{"formula": "chalcopyrite ZnSiP2", "sg": "I-42d", "xc": "PBEsol on HSE06 bands+SOC", "electron mobility averaged over all directions at 300 K [cm² V⁻¹ s⁻¹]": 605.1, "basal-plane electron mobility at 300 K [cm² V⁻¹ s⁻¹]": 770.7, "c-axis electron mobility at 300 K [cm² V⁻¹ s⁻¹]": 273.8, "300 K electron mobility averaged within the strain plane [cm² V⁻¹ s⁻¹]": 522.3, "electron mobility perpendicular to the strained plane at 300 K [cm² V⁻¹ s⁻¹]": 770.7, "lab value": "electron mobility = 100 cm²/(V s) (chalcopyrite), electron mobility = 100 cm²/(V s) (n-type, 1e17-1e18 cm-3)"}
{"formula": "Ca2BiSb2", "sg": "Immm, no. 71", "case": "+2.4% biaxial strain in the (100) plane", "xc": "PBEsol+D3(BJ)", "mean atomic volume [Å^3/atom]": 28.6}
{"formula": "PbS", "sg": "P4/nmm, no. 129", "xc": "HSE06 hybrid DFT", "computed Eg (direct) [eV]": 1.406, "lab value": "PbS (rocksalt, Fm-3m): smallest direct gap = 0.41 eV (300 K, direct)"}
{"formula": "Cs2Sb2OTe3", "sg": "P1, no. 1", "xc": "r2SCAN meta-GGA", "mean atomic volume [Å^3/atom]": 41.3}
{"formula": "Sc5SbAs4", "sg": "Immm, no. 71", "xc": "DFT (PBEsol)", "lowest ω_opt(Γ) (< 0 if imaginary) [cm-1]": 69.54}
{"formula": "Sc3In2Al2N7", "sg": "R-3m, no. 166", "xc": "PET-OMat-S (machine-learned potential)", "E_form [eV/atom]": -1.05}
{"formula": "MgGeAs2", "sg": "I-42d, no. 122", "xc": "PET-OMat-S+D3(BJ) (machine-learned potential)", "mean atomic volume [Å^3/atom]": 24.6}
{"formula": "SnGeO4", "sg": "Cmmm, no. 65", "case": "+3% biaxial strain in the (001) plane", "xc": "evGW@r2SCAN", "computed Eg (direct) [eV]": 3.314}
{"formula": "ScMg6Y", "sg": "P4/mmm, no. 123", "xc": "PET-MAD-S 1.6 (machine-learned potential)", "elastic modulus C44 [GPa]": 38.34, "νH": 0.329, "longitudinal wave speed cL in a polycrystal [km/s]": 5.095, "polycrystalline transverse sound velocity [km/s]": 2.572, "elastic Debye temperature θD [K]": 296.1}
{"formula": "LaAlSeS", "sg": "Pm, no. 6", "xc": "PET-OMAD-S (machine-learned potential)", "B0 [GPa]": 60}
{"formula": "Ca2Cu4Te3Se", "sg": "Cm, no. 8", "case": "at 1.5 GPa", "xc": "HSE06 hybrid DFT", "length of lattice vector b [Å]": 4.288, "c-axis length [Å]": 7.425, "volumetric mass density [g cm⁻³]": 5.858, "mean nearest-neighbor separation [Å]": 2.637, "min. Cu–1NN distance [Å]": 2.486, "volume strain εV [%]": -2.596}
{"formula": "Si7Sn", "sg": "I-42m, no. 121", "xc": "DFT (PBEsol)", "elastic Debye temperature θD [K]": 501.1}